NaAlP₂O₇ (sodium aluminium diphosphate) (No. 14) was studied in DFT-HSE06, where its calculated smallest valence-to-conduction band separation at the same k-point equals 7.30 eV.
Within DFT-HSE06, KLi₅Sb₂ (No. 166) is found to have a calculated smallest valence-to-conduction band separation at the same k-point of 1.58 eV.
Within r²SCAN+rVV10, F₃LiRa (No. 166) is found to have a calculated smallest valence-to-conduction band separation at the same k-point of 8.34 eV.
Within rev-vdW-DF2, Br₂Te₂Th (No. 2) is found to have a calculated smallest valence-to-conduction band separation at the same k-point of 1.15 eV.